Computed values

At the HSE06 level, Ca-doped monoclinic HfO$_2$ (P21/c) with 3.12% of cation sites doped, charge-compensating O vacancies on 1.56% of O sites and uncompensated O vacancies on a further 3.12% (fully relaxed, single Hf$_{31}$CaO$_{61}$ SQS) (remark: not checked against measurements; only r2SCAN+rVV10 found the lowest electronic state) shows a shortest pseudocubic lattice parameter of 5.126 Å, an intermediate pseudo-cubic cell parameter of 5.173 Å and a longest edge of the pseudocubic cell of 5.303 Å.
At the r2SCAN ΔSCF on r2SCAN+rVV10 geometries level, an O atom (in C3H9O4Si; bonded to O and C) of the adsorbed product of the step O-SiHMe(OEt)* + O3 → O-SiH(OEt)(OOOMe)* (earlier: SiHMe(OEt)2 binds at O-H and loses OEt as EtOH) on α-cristobalite SiO2(101) with 4.9 single silanols per nm² (coverage 0.61 per nm²) (remark: not checked against measurements; the product may have lower forms; less sure, as electrons probably drifted into a level that the hole pulls down) shows an O 1s core-level shift (CLS) from O bonded to O in the free O$_3$ molecule of -2.11 eV and a final-state contribution to the O 1s core-level shift relative to O bonded to O in gas-phase O$_3$ of -1.36 eV.
At the ωB97M-V/SMD//B3LYP-D4 level, the third transition state in the aqueous cleavage of the Si-H bond of SiH2(OH)-H by OH⁻ (3 further explicit waters, etchant at 1 mol/L, associative path; at this point: H transfer) shows an intrinsic atomic orbital partial charge on the central silicon atom of 1.35 e and a partial charge on the leaving hydrogen from intrinsic atomic orbital analysis of -0.42 e.
At the HSE06+D3(BJ)//r2SCAN+rVV10 level, an isolated Bi adatom on the bare GaN(10-10) surface (remark: the same calculation in r2SCAN+rVV10 missed its lab check on metal adatoms) shows an atomic adsorption energy with respect to the isolated atom (negative means binding) of -2.302 eV.
At the HSE06 level, oxygen-site nitrogen adjacent to hafnium-site calcium in m-hafnium oxide (charge +2, spin 1/2, on the O site with 3 Hf at a mean 2.08 Å, about C1 symmetry, nucleus: O with 3 Hf at 2.13 to 2.20 Å and 1 Ca at 2.32 Å, 2.68 Å from the atom with the most spin) shows an isotropic hyperfine interaction with the oxygen-17 nucleus of -3.04 MHz, a ¹⁷O dipolar hyperfine coupling T (A∥ = a$_{iso}$ + 2T) of -3.20 MHz, a ¹⁷O nuclear quadrupole coupling e²Qq/h of 1.29 MHz, a η$_Q$ of 0.34, a N↑ − N↓ in the atom's Voronoi cell of 0.018 electrons and a p contribution to the site's PAW-sphere spin magnetisation of 0.014 electrons.
At the HSE06 level, germanium-site manganese in argutite (germanium dioxide) (charge 0, spin 3/2, about D2h symmetry, nucleus: Ge with 6 O at 1.87 to 1.91 Å, 2.87 Å from the atom with the most spin, mean of 2 alike) (remark: the isotropic part lacks core polarization) shows a germanium-73 hyperfine tensor eigenvalue closest to zero of -5.27 MHz, a ⁷³Ge A-tensor principal component (second largest in magnitude) of -5.31 MHz and a ⁷³Ge A-tensor eigenvalue of largest magnitude of -6.04 MHz.
At the PBE0-D3(BJ)/SMD//B3LYP-D4 level, the aqueous cleavage of the Si-H bond of SiH(SiH3)(OH)-H (a cluster model of silicon) by OH⁻ (3 further explicit waters, etchant at 1 mol/L, associative path) (remark: this method missed its lab check; the change with temperature is unreliable) shows a log10 of the Eyring rate constant per bond (s⁻¹) at 80 °C and 1 M etchant of 4.7.
According to PBEsol on r2SCAN geometries, manganese diffusing by the vacancy mechanism in ditungsten carbide [P-31m, trigonal] (substituting for W, as a complex with a vacant W site) (remark: not checked against measurements) has an impurity–vacancy binding energy (positive if attractive) of 0.17 eV.
At the LAK level, LuAlSi [Cmcm] (remark: not checked against measurements) shows a ballistic conductance per unit area across the (001) plane of 0.371 ×10¹⁵ S/m², a ballistic conductance per unit area across the (100) plane of 0.531 ×10¹⁵ S/m², a ballistic conductance per unit area across the (010) plane of 0.288 ×10¹⁵ S/m², a ballistic conductance per unit area across the (110) plane of 0.504 ×10¹⁵ S/m², a ballistic conductance per unit area across the (101) plane of 0.474 ×10¹⁵ S/m² and a ballistic conductance per unit area across the (011) plane of 0.363 ×10¹⁵ S/m².
At the r2SCAN molecular dynamics level, the recoil ejection of AlCl from the surface of chlorinated α-Al2O3(0001), with 5.1 terminal Cl and 5.1 bridging OH per nm² (kick along the outward normal to the group fragment of 1 Al and 1 Cl as a whole, which has 3 Al-O bonds to the surface and whose Al lies 2.09 Å below the highest atom, 1.37 nm² cell at 0 K, one trajectory after a recoil of 20.64 eV) shows a magnetic moment within the fragment of 1 Al and 1 Cl's atomic spheres (at 6.78 fs) of 0.00 μB, a magnetic moment within the fragment of 1 Al and 1 Cl's atomic spheres (at 13.74 fs) of 0.00 μB, a magnetic moment within the fragment of 1 Al and 1 Cl's atomic spheres (at 21.14 fs) of 0.00 μB, a magnetic moment within the fragment of 1 Al and 1 Cl's atomic spheres (at 30.76 fs) of 0.27 μB, a magnetic moment within the fragment of 1 Al and 1 Cl's atomic spheres (at 41.26 fs) of 0.56 μB and a magnetic moment within the fragment of 1 Al and 1 Cl's atomic spheres (at 53.26 fs) of 0.49 μB.
According to r2SCAN-D4//ωB97X-D3(BJ), the gas-phase dissociative electron attachment e⁻ + As(NH2)(NHtBu)2 → As(NHtBu)2 + NH2⁻ (remark: not checked against measurements) has a reaction threshold energy from thermochemistry at 0 K of 2.20 eV.
At the r2SCAN on HSE06 geometries level, a nitrogen self-interstitial adjacent to aluminum-site scandium in w-aluminum nitride (charge 0, spin 1/2, about Cs symmetry, nucleus: N with 4 Al at 1.87 to 1.90 Å, 2.74 Å from the atom with the most spin, mean of 2 alike) (remark: the sign means little, as η is near 1) shows a ¹⁴N nuclear quadrupole coupling constant of 0.29 MHz.
At the PBEsol level, interstitial O at the Σ5 (310)[001] symmetric tilt grain boundary in θ-CuAl2 (solute concentration at the boundary of 1 atom/0.91 nm²) (remark: not checked against measurements; the fracture surfaces are metastable) shows a free-surface minus interface segregation energy per solute atom (Rice-Wang, negative = embrittling), with the most stable site on either fracture surface of -0.41 eV.
According to r2SCAN+rVV10, N$_2$H$_4$ on hydroxyl-covered β-Ga$_2$O$_3$(010), terminal OH density 5.8 nm⁻², bridging OH density 5.8 nm⁻² (intact molecule, surface coverage 0.73 nm^-2) has a min. d(N–Ga), adsorbate N to surface Ga of 2.11 Å, a min. d(H···O), H-bond with the adsorbed molecule's N-H as the donor of 2.19 Å, a maximum adsorption-induced N–H bond length change of 0.010 Å and a largest change in N-N bond length on adsorption of 0.009 Å.
According to ωB97M-V/C-PCM//B3LYP-D4, aqueous In-N scission with the HF/H$_3$O⁺ pair as the etchant (In(NH$_2$)$_2$(NH$_3$)-NHIn(NH$_2$)$_2$(NH$_3$) cluster for InN) (extra explicit H2O: 3, etchant: 1 M and preassociated, path: direct, adduct-free, not the lowest found) (remark: this method missed its lab check; the metal has fewer neighbors than in many solids, so may react far more easily than its film; the metal may hold too few waters; ωB97M-V's barriers on metals are below measured ones; forms with a further bridge, which can be much lower, were left out) has a Gibbs free energy barrier at 25 °C (largest rise from the reactants or any preceding minimum) of 87.2 kJ/mol.
At the DD-r2SCAN level, a silicon vacancy adjacent to carbon-site oxygen in 3C-silicon carbide (charge-state-specific ground-state geometry) (remark: the spin is unsure; not checked against measurements) shows an E(1+/0) - E$_{VBM}$ of 1.34 eV, a pressure coefficient of the (+1/0) charge transition level with respect to the valence band edge of -9 meV/GPa and a pressure coefficient of E$_C$ − ε(+1/0) of 7 meV/GPa.